compound; symmetry; functional; result; expt.
RbKMoO4; C2/m, no. 12; r2SCAN+rVV10; "density 3.64 g/cm³; cohesive energy 5.03 eV/atom"; -
W11ReAlSi23Bi4; I4/mmm; r²SCAN; "density 9.98 g/cm³; energy above competing phases 32 meV/atom; cohesive energy 5.65 eV/atom; states at Fermi level 0.12 per eV per atom"; -
La2BiSbO4Se2; Amm2, no. 38; r²SCAN; "density 7.26 g/cm³; energy above competing phases 60 meV/atom; cohesive energy 5.16 eV/atom"; -
BaPd2Ge2; I4/mmm; PBEsol; "density 7.77 g/cm³; energy above competing phases 18 meV/atom; states at Fermi level 0.65 per eV per atom"; -
RuSbAs; P21/c, no. 14; r2SCAN+rVV10; "density 8.71 g/cm³; energy above competing phases 20 meV/atom; cohesive energy 4.55 eV/atom"; RuSbAs (loellingite, Pnnm): density 8.45 g/cm³ (298 K)
TiSiC2; P3m1; r²SCAN; "density 3.99 g/cm³; energy above competing phases 197 meV/atom; cohesive energy 6.58 eV/atom"; -
ScMnCo2; Fm-3m, no. 225; r²SCAN; "density 6.83 g/cm³; energy above competing phases 75 meV/atom; cohesive energy 4.37 eV/atom; states at Fermi level 0.59 per eV per atom"; -
Mg5HgSi; P4/mmm, no. 123; r²SCAN; "density 4.01 g/cm³; energy above competing phases 72 meV/atom; cohesive energy 2.07 eV/atom; states at Fermi level 0.26 per eV per atom"; -
GaSi2PO2N4; P1, no. 1; r²SCAN; "density 3.35 g/cm³; energy above competing phases 3 meV/atom; cohesive energy 5.50 eV/atom"; -
Sb2PTe3I3; P31m, no. 157; rev-vdW-DF2; "density 5.55 g/cm³; energy above competing phases 43 meV/atom"; -
Pd4Au3In; I4/mmm, no. 139; r²SCAN; "density 14.29 g/cm³; energy above competing phases 10 meV/atom; cohesive energy 3.94 eV/atom; states at Fermi level 0.27 per eV per atom"; -
Tl2CuCdScTe4; R3m; r²SCAN; "density 6.72 g/cm³; energy above competing phases 36 meV/atom; cohesive energy 3.12 eV/atom"; -
Mg2SeS; I-42d; r²SCAN; "density 2.71 g/cm³; energy above competing phases 22 meV/atom; cohesive energy 3.78 eV/atom"; -
Ni2SiO6; P-31m, no. 162; r2SCAN+U+rVV10; "density 5.52 g/cm³; energy above competing phases 310 meV/atom"; -
Tl2Sb2O(PO4)2; Cm, no. 8; r²SCAN; "density 5.20 g/cm³; energy above competing phases 35 meV/atom; cohesive energy 4.57 eV/atom"; -
Ba3Ag8; P-6m2; r²SCAN; "density 6.88 g/cm³; energy above competing phases 23 meV/atom; cohesive energy 2.86 eV/atom; states at Fermi level 0.43 per eV per atom"; -
Cs3K2BaNi6O12; P-1, no. 2; r2SCAN+U; density 4.72 g/cm³; -
Sc2TiS5; C2/m, no. 12; rev-vdW-DF2; density 2.97 g/cm³; -
BeAl2Ta2O9; R-3c; r²SCAN; "density 7.02 g/cm³; energy above competing phases 58 meV/atom; cohesive energy 6.87 eV/atom"; -
Cd3Sn; P63/mmc, no. 194; r2SCAN+rVV10; "density 8.19 g/cm³; cohesive energy 1.75 eV/atom; states at Fermi level 0.386 per eV per atom"; -
Ti3NbN4; P63/mmc; r²SCAN; "density 6.21 g/cm³; energy above competing phases 9 meV/atom; cohesive energy 6.73 eV/atom; states at Fermi level 0.49 per eV per atom"; -
CaMg2Sn2; P-3m1, no. 164; r2SCAN+rVV10; "density 3.88 g/cm³; energy above competing phases 166 meV/atom; cohesive energy 2.87 eV/atom; states at Fermi level 0.46 per eV per atom"; -
Ni3CuZn4; I4/mmm, no. 139; r²SCAN; "density 8.84 g/cm³; energy above competing phases 5 meV/atom; cohesive energy 3.18 eV/atom; states at Fermi level 0.32 per eV per atom"; -
Hf2TaPt6; P4/mmm, no. 123; r²SCAN; "density 19.38 g/cm³; energy above competing phases 49 meV/atom; cohesive energy 7.09 eV/atom; states at Fermi level 0.39 per eV per atom"; -